Sr2WCrO6 (space group P4/mmm) | LDA | volume 12 Å³/atom
LiCl, (10-10) film, approximately 14 Å thick | PBE | lattice constant a 3.933 Å | lattice constant b 6.285 Å | mean distance to the nearest neighbour 2.333 Å | height between the outermost atoms 11.39 Å